Calculated properties

* α-cristobalite SiO2(101) with 4.9 single silanols per nm², reaction O-SiH2(NEt2)* + H2O → O-SiH2(OH)* + HNEt2 (co-reactant's ligand exchange; following O-H* + SiH2(NEt2)2 → O-SiH2(NEt2)* + HNEt2; the grafted Si is bonded to one O of the surface), 1.63 nm² cell: rev-vdW-DF2//r2SCAN+rVV10 (remark: r2SCAN+rVV10 missed its lab check on barriers; the saddle covers only part of the step) barrier height referenced to the adsorbed state 0.52 eV, energy of the transition state above the separated reactants -0.12 eV, barrier for the back reaction of the adsorbed products 0.94 eV, overall activation energy, largest rise from any state to a later one, with desorption included 0.86 eV
* Si(100)-(2×1), with one OH and one H on each dimer, and every OH on the same side of the row, etch step (*Si)2(*SiH)Si(OH) + HCl(g) → (*Si)(*SiH)SiCl(OH) + *SiH (HCl breaking the Si-Si back bond), 1.18 nm² cell: r2SCAN+rVV10 (remark: this method missed its lab check on barriers; a lower path may exist) E(TS) − E(adsorbed state) 2.26 eV, ΔETS (relative to the separated reactants) 1.73 eV, Eb,rev 2.22 eV